Calculated properties

* an O vacancy near the interface of Al2O3 on In-terminated InP(001), 0.7 Å into the amorphous Al2O3 from interface 2, the lower cation-terminated (001) face of InP against Al2O3, at a site bonded to 2 Al + 1 In, Fermi level at the VBM of InP, against O2 molecules: HISS (remark: one site in one model; not checked against measurements) formation energy, charge state +1 4.99 eV, formation energy, charge state 0 5.18 eV
* gaseous Sn(OEt)4, name: tetraethoxotin: binary-encounter-Bethe (BEB) theory on G0W0 levels//ωB97X-D3(BJ) (remark: not checked against measurements) total electron-impact ionization cross section Q_ion(100 eV) 33.5 Å², total electron-impact ionization cross section Q_ion(200 eV) 27.1 Å², total electron-impact ionization cross section Q_ion(500 eV) 16.1 Å², total electron-impact ionization cross section Q_ion(1000 eV) 9.79 Å²
* antipolar orthorhombic Pbca Hf0.5Zr0.5O2 with a barium cation fraction of 3.12% and a compensating oxygen-vacancy concentration of 1.56% of O sites, Zr16Hf15BaO63 SQS supercell, one configuration, matched to the polar phase's (001) plane at -1% biaxial strain, own lowest-energy orientation: r²SCAN (remark: not checked against measurements) calculated band-gap energy (counting any defect levels) 4.45 eV
* α-AlF3(01-12), six-coordinated site, reaction AlCl* + 2 F* → Al vacancy + AlF2Cl(g) at a top Al atom (originally bonded to 6 F), 1.92 nm² slab cell: r²SCAN+rVV10 (remark: not checked against measurements) ΔE_des of the etch product 5.62 eV
* undercoordinated Si atom with a dangling bond and bonds to one O and two Si near the dielectric-semiconductor interface in model 2 of the HfO2/SiO2/Si(001) stack, 0.5 Å into the Si from interface 1, the upper (001) face of Si against SiO2, total charge 0, reaction: Si• + NH3 → Si-NH2 + H: LC-ωPBE (remark: one path at one site in one model; the bonds that change differ from those named; the released atom ends up bonded, not free; not checked against measurements) reverse activation energy 1.75 eV
* TiSi2 (Fddd), free-standing 1.24 nm thick (111) film, with a the shortest axis and c the longest, 20 atomic layers, both faces Si-terminated and cut 0.28 Å above the next Si layer, with 4.4 H atoms/nm² adsorbed in an ordered layer on the top face: PBEsol on rescaled r²SCAN geometries (remark: this method missed its lab check on elements' work functions) average work function of the top and bottom surfaces 4.77 eV
* clean Ru(0001) surface, band of the C-O stretch of CO bonded to W (the lower in wavenumber of 2 such; 2 modes per cell) at the reacting site before the step W(CO)5* → W(CO)4* + CO* (earlier: W(CO)6 dissociates at its bond to CO), 1.0 nm² per periodic cell: GGA-PBEsol (remark: not checked against measurements) infrared intensity I_⊥ (per cell, field perpendicular to the surface plane) 9.2 km/mol
* a-InGaO (In:Ga = 1:2), Ga atom (bonded to 4 O; to 5 O without the defect; 2.52 Å from the defect) at an O vacancy holding one H (charge +1; as H on metal; the missing O was bonded to 1 In and 2 Ga; nearest metals Ga at 1.9 Å, In at 2.3 Å, Ga at 2.5 Å, Ga at 2.8 Å and Ga at 3.5 Å): LAK on r²SCAN geometries (remark: such values missed their lab check; a learned potential made the glass) NQCC C_Q for Ga-71 31.6 MHz
* single tin adatom at the B-type step edge, with its triangular microfacet, on silver (111): r²SCAN+rVV10 (remark: the adatom is metastable, as it's lower once it enters or rearranges the surface) energy at the lower step edge relative to the terrace -0.704 eV
* a-InGaZnO (In:Ga:Zn = 1:3:2), O atom (bonded to 1 In, 1 Ga and 2 Zn; 3.71 Å from the defect) at an O vacancy holding two H (charge +2; as one H on metal and a hydroxyl; the missing O was bonded to 1 Ga and 3 Zn; nearest metals Zn at 1.8 Å, Zn at 1.9 Å, Ga at 2.2 Å, Zn at 2.9 Å and Ga at 3.3 Å): HSE06 on r²SCAN geometries (remark: such values missed their lab check; a learned potential made the glass) ¹⁷O QCC (C_Q) 2.44 MHz
* CoCl2(10-14) + 1 CoCl2 unit, reaction Co(HCOO)* + Cl* + HCOOH(g) → Co(HCOO)2* + HCl(g) at the added Co atom (originally bonded to 4 Cl), 1.49 nm² slab cell: RPBE//r²SCAN+rVV10 (remark: not checked against measurements; its electronic state is in doubt) ligand uptake energy (negative = exothermic) 0.35 eV
* short-circuited CoSi2(001)/HfO2(001)/CoSi2(001) capacitor with a ferroelectric Pca2_1 film and Co-terminated electrodes, idealized single-domain stack with sharp interfaces, film of 8 cation planes, its in-plane lattice imposed on CoSi2 (CaF2 prototype), polarization taken as the change from cubic fluorite: RPBE on r²SCAN+rVV10 geometries (remark: the same calculation in HSE06 missed its lab check; the electrode is strained by up to 5.6%) Φ_p (P pointing toward the interface) 1.40 eV
* clean Cu(111) surface, C atom (bonded to 2 H, N and C) of intact adsorbed AlH3(NEtMe2), surface coverage 1.14 nm⁻²: RPBE ΔSCF on r²SCAN+rVV10 geometries (remark: its lab check passed, but had no case like this; at best metastable, as a reacted form is lower; the hole is probably overscreened in this small cell) C 1s binding energy (referenced to the Fermi level, calibrated to one measured line) 286.28 eV
* HfO2, tetragonal, S.G. P42/nmc, cation sites 6.25% Si and 6.25% Ce, cell and ions relaxed to zero stress, single Hf28Si2Ce2O64 SQS cell: r²SCAN+rVV10 (remark: this method missed its lab check; the tetragonal cell is distorted, and is tetragonal only on average) energy relative to the polar o-phase (Pca2_1) -58.6 meV per formula unit
* gaseous MoCp2H2, name: bis(cyclopentadienyl)dihydridomolybdenum: binary-encounter-Bethe (BEB) theory on G0W0 levels//ωB97X-D3(BJ) (remark: not checked against measurements) maximum total electron-impact ionization cross section 32.6 Å², electron energy at the ionization cross section maximum 68 eV
* rock salt PbS, Cr interstitial (Cr_i): r²SCAN+rVV10 with HSE06 band edges (remark: a lower state may be missing; this method missed its lab check on levels) zero-phonon line energy E_ZPL for capture of an electron by the defect with charge +2 0.48 eV, d_FC (electron capture, initial charge state +2) 0.33 eV, mean phonon energy E_ph for capture of an electron by the +2 charge state 22 meV, lower bound on the electron–phonon coupling strength (Huang–Rhys S) for electron capture at defect charge +2 15.4, classical barrier for nonradiative electron capture in the +2 charge state 0.02 eV
* Mo(110) surface with θ_O = 0.5 ML in threefold hollow sites and (2×1) order, one impact of a neutral 25 eV Kr atom, incident along the normal, on a line that passes 0.97 Å from Mo 0.1 Å below the top and 1.70 Å from Mo at the top, slab at 0 K: PBEsol molecular dynamics (remark: not checked against measurements; one trajectory, not a mean) maximum depth d_max of Kr below the topmost host atom (negative above it) -0.92 Å, peak recoil energy among slab atoms 9.85 eV
* AlN(0001) with 3/4 ML of F (1 ML = one per top-layer Al atom), surface F atom (bonded to Al; 0.1 Å below the adsorbate-free surface's top heavy atom; one of 4 alike) beside intact adsorbed TiCl4, surface coverage 1.00 nm⁻²: r²SCAN ΔSCF on r²SCAN+rVV10 geometries (remark: its lab check passed, but had no case like this; the slab has an unscreened polarization field; the slab's own field lowers the top's lines by roughly 0.55 eV against the substrate's; a bond of the surface opens) F 1s core-level binding energy (CLBE, from the surface's pre-adsorption vacuum level, aligned to one measured peak) 690.01 eV
* Ba,Mo-codoped polar orthorhombic HfO2 (Pca2₁) with 6.25% Ba and 6.25% Mo on the cation sites, stress-free, single Hf28Ba2Mo2O64 special quasirandom structure, collective polarization reversal through the nonpolar tetragonal intermediate: r²SCAN+rVV10 (remark: the tetragonal structure is distorted) mean anion displacement relative to the cations 0.531 Å, effective anion charge averaged over the switching path -1.95 e
* β-Si3N4 (P63/m), interstitial Ir, charge -2, spin 1/2, about C3h symmetry, nucleus: Si with 4 N at 1.71 to 1.74 Å, 3.98 Å from the atom with the most spin, mean of 6 alike: PBEsol on HSE06 geometries (remark: this charge is never the stable one) ∫(ρ↑ − ρ↓) dV over the atom's Voronoi cell 0.003 electrons
* Rh(acac)(CO)2* → Rh(CO)2* + acac* on Rh(211) with 11.2 B per nm² preadsorbed, 1.78 nm² cell, acac: acetylacetonate: harmonic transition-state theory on RPBE//rev-vdW-DF2 (remark: the surface itself rearranges; no saddle, and the path may rise further; may be too fast, as any rise to the separated fragments isn't counted) log₁₀ of the forward rate constant k_f (s⁻¹) at 200 °C 3.4, log₁₀ of the forward rate constant k_f (s⁻¹) at 300 °C 5.1, log₁₀ of the forward rate constant k_f (s⁻¹) at 400 °C 6.3
* intermediate in the aqueous oxidation of the Si-Si bond of SiF-Si across the dimer of a nine-atom cage cut from Si(100) and capped with H (a cluster model of silicon) by HO2⁻, 3 further explicit waters, etchant at 1 mol/L, multistep oxidation; at this point: adduct: B3LYP-D4/C-PCM distance between the central Si and the leaving Si 2.535 Å, d(Si–O) of the new bond 1.763 Å, angle between the newly bound group and the leaving group at the reaction center 80 degrees
* a-GaZnO (Ga:Zn = 1:1), O atom (bonded to 2 Ga and 1 Zn at 1.86 to 2.02 Å), quenched structure 8, no defects: r²SCAN with semicore states (remark: such values missed their lab check; a learned potential made the glass) ¹⁷O QCC (C_Q) 4.62 MHz
* Hf(NMe2)4 adsorbed on bare Ge(111), with adatoms and rest atoms (2×2), molecular adsorbate, areal density 0.60 nm⁻²: rev-vdW-DF2//r²SCAN+rVV10 (remark: the same calculation in r2SCAN+rVV10 missed its lab check) binding energy to the surface (negative if bound) -1.10 eV
* bcc W Σ5 (210)[001] symmetrical tilt grain boundary containing Zn, solute coverage of 1.11 nm⁻²: RPBE (remark: the same calculation in r2SCAN missed its lab check) min. E_seg, E(most stable segregation site) − E(most stable site in bulk W) -1.08 eV
* Si(100)-(2×1), with one H on each dimer atom, reaction Si-H* + InEt3 → Si-InEt2* + C2H6 (ligand exchange on a hydrogen-ended surface), 1.18 nm² cell: transition-state theory on r²SCAN+rVV10 (remark: not checked against measurements) log10 k for the surface reaction of the adsorbed reactant (k in s⁻¹, 100 °C) 0.9, log10 k for the surface reaction of the adsorbed reactant (k in s⁻¹, 200 °C) 3.3, log10 k for the surface reaction of the adsorbed reactant (k in s⁻¹, 300 °C) 4.9, log10 k for the surface reaction of the adsorbed reactant (k in s⁻¹, 400 °C) 6.0
* free-standing (-111) slab of monoclinic (P21/c) Hf0.5Zr0.5O2 with 6 cation layers, Hf and Zr in alternate planes, 2×1 cell, bare, doped with 1 Si for Hf per 88 Å² cell, dopants in the outermost cation layer: r²SCAN+rVV10 (remark: not checked against measurements) site-averaged silicon effective coordination number 4.0, average nearest-neighbor bond length of Si 1.640 Å, average Bader effective charge of Si 3.20 e, mean bond-vector change far from the dopant atoms 0.01 Å
* a-InZnO (In:Zn = 1:2), Zn atom (bonded to 4 O; 2.12 Å from the defect) at an O vacancy (charge 0; the missing O was bonded to 5 Zn; nearest metals Zn at 1.7 Å, Zn at 1.8 Å, Zn at 2.0 Å, Zn at 2.1 Å and Zn at 2.5 Å): r²SCAN (remark: such values missed their lab check; a learned potential made the glass; it may ionize in a larger cell) ⁶⁷Zn quadrupole coupling constant (C_Q) 21.3 MHz, quadrupolar asymmetry parameter η_Q 0.74
* bare wurtzite ZnO(10-10), F atom (in C5HF6O2; bonded to C; one of 6 alike) of reacted hexafluoroacetylacetone (enol) (split into C5HF6O2 (on Zn) and H (on O)), coverage 0.75 per nm²: r²SCAN on r²SCAN+rVV10 geometries (remark: other products may be lower) atoms-in-molecules (AIM) charge on F in the ground state -0.66 e, F Bader charge (core-hole state, incl. hole charge) 0.06 e, adsorbate Bader electron gain in the core-hole state (overstates charge transfer) 0.10, peak-to-peak variation of the initial-state fluorine 1s shift among like atoms 0.26 eV
* B1 MgO, Mg-site Ga (Ga_Mg), total magnetic moment 0 μB for q = +1 and 1 μB for q = 0: DD-r²SCAN (remark: one charge is never the lowest (negative U); such values missed their lab check) ΔE_rel at q = +1, initial geometry q = 0 2.02 eV, Huang–Rhys factor in charge state +1, starting from the geometry of charge state 0 27, effective phonon energy at charge +1, +1/0 configuration coordinate 73 meV, effective phonon energy at charge 0, +1/0 configuration coordinate 67 meV, emission FWHM at 0 K for hole capture in charge state 0 0.89 eV
* reactant complex of the gas-phase oxidative addition IrCp(CO) + Cl2 → IrCpCl2(CO), in the S = 1 spin state: ωB97X-D3(BJ) internuclear distance R(Cl-Cl) of the bond that undergoes scission 1.98 Å, Mayer index for the Cl–Cl bond that undergoes scission 1.10, iridium–chlorine distance of the shorter bond formed during the reaction 3.60 Å, iridium–chlorine Mayer bond order for the shorter bond formed during the reaction 0.03, Ir–Cl bond length (longer bond formed by the reaction) 3.75 Å, MBO of the longer Ir–Cl bond formed by the reaction 0.00
* monoclinic ZrO2, Zr-site Tc (Tc_Zr), total magnetic moment 2 μB for q = +1 and 3 μB for q = 0: HSE (1+/0) defect level above the top of the valence band 1.94 eV, (1+/0) defect level below the bottom of the conduction band 3.35 eV